Computed values

Y₂InN₃ [#139] (using the Sc₂InN₃ cell parameters) was studied in DFT (PBE), where its mean nearest-neighbor separation equals 2.273 angstrom and its average nearest-neighbor distance at the 6-coordinate Y site equals 2.288 angstrom.